{"compound": "MgPbSn4Se3S3", "space_group": "P2/m", "method": "r2SCAN", "remark": "doubtful: the cell and its end members may not have kept one structure", "energy relative to the composition-weighted average of MgPbSn4Se6 and MgPbSn4S6 in their P2/m forms [meV atom⁻¹]": 6.098}